Within DFT-r2SCAN, SnScY in I4/mmm, #139 is found to have a logarithmic derivative of the magnetic moment with respect to volume of 0.55 and an inverse volume compressibility of 67.5 GPa.